{"formula": "SnS2 monolayer contacted by W(110)", "xc": "r2SCAN+rVV10", "remark": "the sheet didn't stay whole", "Wad (unrelaxed) [J m-2]": 7.59, "interlayer spacing at the contact [Å]": 1.78, "contact work function [eV]": 4.91, "vacuum level (VL) shift due to the added sheet [eV]": 0.960}
{"formula": "Zr3GaN(010)", "sg": "Cmcm, no. 63", "xc": "DFT (r2SCAN)", "surface energy σ [J m-2]": 2.18}